Simulation summary

* GaIn2S3 (space group Immm): PET-MAD-S 1.6 (machine-learned potential) shear modulus (Hill average) 26.79 GPa, Young's modulus (Hill average) 67.52 GPa, Poisson's ratio (Hill average) 0.260, longitudinal speed of sound in a polycrystal 4.000 km/s, transverse speed of sound in a polycrystal 2.277 km/s, elastic Debye temperature 272.3 K
* AlSc3O6 (space group R-3): MACE-MPA-0 (machine-learned potential) shear modulus (Hill average) 86.89 GPa, Young's modulus (Hill average) 224.3 GPa, elastic constant C11 308.0 GPa, elastic constant C12 143.4 GPa, elastic constant C13 106.9 GPa, elastic constant C33 284.2 GPa